r2SCAN meta-GGA run on Al_Zr near the a-ZrO2/a-Al2O3 interface, 2.7 Å into the amorphous ZrO2 from interface 1, at a site bonded to 8 O, Fermi level at the VBM of amorphous ZrO2, against fcc Al and hcp Zr (remark: one site in one model; not checked against measurements) finished: formation energy (charge 0) = 4.43 eV
LAK ΔSCF on r²SCAN geometries run on W(001)/Hf0.5Zr0.5O2/W(001) heterostructure with Hf0.5Zr0.5O2 in the orthorhombic phase, O atom (bonded to 1 Hf at 1.98 Å and 1 Zr at 1.99 Å with an angle of 153°; 2.8 Å from the defect's centre; 4.2 Å into the orthorhombic Hf0.5Zr0.5O2 from the electrode's outer plane that the polarization points away from) at N on O's site (1.8 Å into the orthorhombic Hf0.5Zr0.5O2 from the electrode's outer plane that the polarization points away from) in a stack (remark: atoms' shifts narrowly missed their lab check; one small model of the interface) finished: core-level O 1s binding-energy shift (relative to the same atom without the defect) = 0.35 eV
r²SCAN+rVV10//rev-vdW-DF2 run on H2O(ads) on Cl-precovered Ru(0001) with an Cl areal density of 5.9 × 10^14 cm⁻², supercell area of 1.02 nm² (remark: the same calculation in rev-vdW-DF2 missed its lab check on clean surfaces) finished: adsorption energy (negative if bound) = -0.93 eV, change in adsorption energy from the clean surface (positive if weaker) = -0.18 eV
harmonic transition-state theory on RPBE//rev-vdW-DF2 run on the reaction Al(CH3)2Cl* → Al(CH3)2* + Cl* on Al/Rh-terminated RhAl(110) precovered with 15.8 Rh per nm², 1.01 nm² cell (remark: an adsorbed state may be short-lived; it may split as it lands; may be too fast, as any rise to the separated fragments isn't counted) finished: log10 of the forward rate constant in s⁻¹ (200 °C) = 10.6, log10 of the forward rate constant in s⁻¹ (300 °C) = 10.8, log10 of the forward rate constant in s⁻¹ (400 °C) = 11.1
rev-vdW-DF2 + harmonic transition-state theory run on inward diffusion of Cl at the Mo(111) surface, 1.9 Cl atoms/nm², from its most stable site on the surface to that 2.15 to 4.3 Å deep (remark: not checked against measurements; the saddle leads to a state with a displaced host atom) finished: log10 of the rate constant in s⁻¹ (200 °C) = -79.4, log10 of the rate constant in s⁻¹ (300 °C) = -63.6, log10 of the rate constant in s⁻¹ (400 °C) = -52.4
r2SCAN meta-GGA run on InGaZnO4 quenched into the amorphous state at 270 K ps⁻¹, O atom (bonded to 2 Ga and 1 Zn; 3.71 Å from the defect) at an O vacancy with one H 2.1 Å away (charge -1; as H on metal; the missing O was bonded to 1 Ga and 3 Zn; the metals nearest to the vacant site are Ga at 1.7 Å, Zn at 1.8 Å, Zn at 2.0 Å, Zn at 2.6 Å and Zn at 2.7 Å) (remark: such values missed their lab check; a learned potential made the glass; it may ionize in a larger cell; metals trap two of the electrons, and in HSE06 such forms are almost never as stable as charge +1; includes a lasting rearrangement of the glass) finished: quadrupole coupling C_Q of ¹⁷O = 3.63 MHz, field-gradient asymmetry η = 0.77
r²SCAN-D4/SMD//B3LYP-D4 with no outer waters run on aqueous equilibrium [Ag(H2O)5]⁺ + C10H12N2O8⁴⁻ ⇌ [Ag(C10H12N2O8)(H2O)]³⁻ + 4 H2O, ligand, in any protonation state: ethylenediaminetetraacetate (remark: the same calculation in ωB97M-V/SMD missed its lab check; the method's mean absolute error on like measurements is 10.1 log units; a structure keeps a stray imaginary mode) finished: log10 of the binding constant at 25 °C = 22.5
r²SCAN molecular dynamics run on (2×1)-reconstructed silicon (100) surface with one bromine atom bonded to each dimer atom, one impact of a neutral 50 eV Ar atom, incident at 30° from the normal, on a line that passes 1.73 Å from Br 2.1 Å above the top and 1.54 Å from Si 1.2 Å below the top, slab at 0 K, depths below the host's highest atom, negative above it (remark: one trajectory, not a mean) finished: kinetic energy of the slab (at 27.5 fs) = 3.64 eV, kinetic energy of the slab (at 32.3 fs) = 5.41 eV, kinetic energy of the slab (at 53.1 fs) = 16.96 eV, kinetic energy of the slab (at 222 fs) = 14.38 eV, kinetic energy of the slab (at 384 fs) = 9.08 eV, kinetic energy of the slab (at 555 fs) = 6.95 eV
ωB97X-D3(BJ) run on pre-reactive complex in the gas-phase insertion reaction of SiH2I2 with SiHCl to give SiH2ISiHClI, spin multiplicity 1 finished: entropy at 298 K and 1 bar relative to the separated reactants = -154.0 J/(mol K), total Hirshfeld charge on the first reactant's atoms = 0.20 e
r2SCAN meta-GGA run on β-trisilicon tetranitride, C dopant on a N site complexed with a Ge dopant on a Si site, most stable geometry for each charge state (remark: not checked against measurements) finished: relaxation volume (charge 0) = 7.9 Å³
r²SCAN+rVV10//rev-vdW-DF2 run on H-transfer step from adsorbed CH2CCH2 to the Pt(111) surface, CH2CCH2* → CH2CCH* + H* (remark: not checked against measurements) finished: reaction energy (each species adsorbed separately) = -0.07 eV
HSE06-D3(BJ)//r²SCAN+rVV10 with a ωB97M-V cluster correction run on α-cristobalite SiO2(101) with 4.9 single silanols per nm², reaction O-Cu(acac)* + N2H4 → O-Cu(NHNH2)* + Hacac (co-reactant's ligand exchange; following O-H* + Cu(acac)2 → O-Cu(acac)* + Hacac; the grafted Cu is bonded to one O of the surface), 1.63 nm² cell (remark: r2SCAN+rVV10 missed its lab check on barriers) finished: activation barrier (from the adsorbed state) = 1.98 eV, transition-state energy (relative to the separated reactants) = 0.60 eV, reverse barrier (from the adsorbed products) = 0.13 eV, overall barrier (largest rise from any state to a later one, desorption included) = 2.01 eV
r2SCAN meta-GGA run on amorphous In-Ga oxide (In:Ga = 1:2), In atom (bonded to 4 O; 3.12 Å from the defect) at interstitial H (charge -1; as H on metal; nearest metals In at 1.7 Å, In at 2.3 Å, Ga at 3.0 Å, In at 3.1 Å and Ga at 3.1 Å) (remark: not checked against measurements; a learned potential made the glass; usually not the lowest form at this charge; without the cell's charged background, about 0.2 eV higher per unit of positive charge; with the core hole its sign may differ) finished: initial-state In 1s binding-energy shift (relative to its element's mean in the defect-free film) = 0.40 eV, initial-state In 1s binding-energy shift (relative to the same atom without the defect) = 0.06 eV
RPBE ΔSCF on r²SCAN+rVV10 geometries run on bare Pnma-NiSi(010) (shortest cell edge along b), Si atom (in C3H10NSi; bonded to N and 3 C) of reacted SiMe3(NHSiMe3) (split into C3H9Si (on Si) and C3H10NSi (on Si)), adsorbed at a surface density of 0.44 × 10¹⁴ per cm² (remark: its lab check passed, but had no case like this; the thin slab distorts; the surface is metastable, as it has a lower form; other products may be lower) finished: core-level Si 2p3/2 binding energy (from the Fermi level, calibrated to one measured line) = 100.43 eV, core-level Si 2p3/2 binding-energy shift (relative to the substrate's own line) = 0.75 eV
PBEsol on r²SCAN geometries run on Mo2C [Pbcn], dissolved Re, rich limits set by the pure elements or spontaneous vacancies, ignoring other compounds (remark: the same calculation in r2SCAN missed its lab check) finished: equilibrium activation energy of diffusion by Mo vacancies, from its most stable site (Mo-rich) = 5.60 eV, equilibrium activation energy of diffusion by Mo vacancies, from its most stable site (C-rich) = 5.30 eV
r²SCAN with a full core hole run on amorphous In-Zn oxide (In:Zn = 1:2), O atom (neighbours Zn at 1.83 Å (which has 4 O), Zn at 1.89 Å (4 O), Zn at 1.95 Å (4 O), Zn at 2.13 Å (5 O)), defect-free, quenched sample 6, 1 eV broadening, energy scale calibrated to ZnO's measured peak (remark: not checked against measurements; a learned potential made the glass) finished: peak cross-section of the O K-edge absorption (1st of 4 peaks) = 1.10 Mb, peak cross-section of the O K-edge absorption (2nd of 4 peaks) = 0.94 Mb, peak cross-section of the O K-edge absorption (3rd of 4 peaks) = 0.46 Mb, peak cross-section of the O K-edge absorption (4th of 4 peaks) = 0.48 Mb
HISS run on interstitial C near the interface of SiO2 on 4H-SiC(1-100), 0.9 Å into the 4H-SiC from interface 1, bonded to 3 C at charge +2, bonded to 3 C + 1 Si at charge -2 (remark: one site in one model; one charge is only metastable; includes a wider rearrangement of the stack; the defect moves or rebonds away from this site; the same calculation in HSE06 missed its lab check) finished: transition level above valence band of 4H-SiC (-1/-2) = 3.88 eV
r²SCAN on r²SCAN+rVV10 geometries run on bixbyite-phase Y2O3 (111) surface after fluorination (3.1 × 10¹⁴ bridging F atoms/cm²), S atom (in C2H5S; bonded to C, and to 3 Y of the surface) of reacted EtSH (split into C2H5S (on Y) and H (on O)), adsorbed at a surface density of 0.52 × 10¹⁴ per cm² (remark: other products may be lower) finished: Bader charge of S (ground state) = -0.80 e, Bader charge of S (with the core hole, counting its charge) = -0.43 e, adsorbate's gain of Bader electrons with the core hole (which overstates the charge transfer) = 0.23
RPBE//r²SCAN+rVV10 run on H/Si0.5Ge0.5(100)-(2×1) at a coverage of one H on each dimer atom, etch step (*Ge)(*Si)Si(OH)2 + H2O(g) + H2O(g) → (*Ge)Si(OH)3 + *SiH + H2O(g) (H2O breaking the Si-Si back bond, with a second H2O as the proton's relay; once the site has reacted with 1 H2O), at the Si coordinated before reaction to two O (1.64, 1.65 Å), one Si (2.36 Å) and one Ge (2.41 Å), the 2.36 Å bond breaking, 1.22 nm² cell (remark: not checked against measurements; one random arrangement of the alloy) finished: co-adsorption energy of both molecules before reaction (negative if bound) = -0.43 eV, reaction energy (from the separated reactants to the separated products, at the best site found) = -0.41 eV
ωB97M-V/C-PCM//B3LYP-D4 run on the aqueous cleavage of the Sn-O bond of Sn(OH)3-OSn(OH)3 (a cluster model of SnO2) by H3PO4, 2 further explicit waters, etchant at 1 mol/L, a path on which the metal first binds the new group (remark: this method missed its lab check; the change with temperature is unreliable; rough, as its top isn't a saddle; the metal has fewer neighbors than in many solids, so may react far more easily than its film; the metal may hold too few waters; ωB97M-V's barriers on metals are below measured ones; forms with a further bridge, which can be much lower, were left out) finished: log10 of the Eyring rate per bond in s⁻¹ (80 °C, 1 mol/L of etchant) = 4.2, log10 of the Eyring rate per bond in s⁻¹ (160 °C, 1 mol/L of etchant) = 5.9
r²SCAN+rVV10 run on Hf(NMe2)4 adsorbed on GaAs(110), with one OH on each top Ga and one H on each top As, molecular adsorption, coverage 0.74 nm⁻² (remark: the surface is metastable, as it has a lower form; at best metastable, as a reacted form is lower in r2SCAN+rVV10; a bond of the surface opens) finished: net Bader charge on the adsorbate = 0.17 e, vacuum level shift on adsorption = -0.64 eV
HSE06 hybrid DFT run on HfZrO4 [Pc], La on Hf's site next to N on O's site, an ordered alloy, in its lowest form at each charge (remark: the pair may not be bound; not checked against measurements) finished: change in formation energy at a hydrostatic volume change of -1.5% (charge -2, Fermi level at the valence band top) = 380 meV, change in formation energy at a hydrostatic volume change of +1.5% (charge -2, Fermi level at the valence band top) = -360 meV, change in formation energy at -2% biaxial strain in the (001) plane (charge -2, Fermi level at the valence band top) = 634 meV, change in formation energy at +2% biaxial strain in the (001) plane (charge -2, Fermi level at the valence band top) = -580 meV, change in formation energy at -1% strain under uniaxial stress along [100] (charge -2, Fermi level at the valence band top) = 44 meV, change in formation energy at +1% strain under uniaxial stress along [100] (charge -2, Fermi level at the valence band top) = -44 meV
r²SCAN-D4/SMD//B3LYP-D4 with no outer waters run on aqueous conversion of [Hf(C4H3O5)(OH)(H2O)3] (distorted capped octahedral, singlet, ligand bound by 1 alcohol O and 2 carboxyl O) to [Hf(C4H4O5)(OH)2(H2O)2] (pentagonal bipyramidal, singlet, ligand bound by 1 alcohol OH and 2 carboxyl O, protonated at coordinated alcohol O), balanced by liquid water; ligand, in any protonation state: L-malate (remark: not checked against measurements) finished: standard Gibbs energy change at 25 °C = -4.3 kJ/mol
HSE06 hybrid DFT run on zinc-blende cadmium(II) telluride, Cu interstitial, at the lowest point of the migration energy curve (remark: a rival form or path lies close; not checked against measurements) finished: relaxation volume (charge +1, Fermi level at the valence band top) = 13.7 Å³, relaxation volume (charge +1, Fermi level at the conduction band bottom) = 27.5 Å³